DFT results

a free-standing (111) film of 6 cation layers cut from monoclinic (P21/c) HfO2 (bare, doped with 2 Al for Hf and 1 O vacancy per 49 Å² cell, dopants in the second cation layer) was studied in LDA on r2SCAN+rVV10 geometries (remark: the same calculation in r2SCAN+rVV10 missed its lab check), where its E(Al in the given layer) − E(Al at the film center) equals -0.323 eV per Al.